First-principles data

DFT (PBEsol) predicts that Ta8Si3Ge in P422 has a lowest optical phonon at the zone centre (negative if imaginary) of 102.2 cm⁻¹.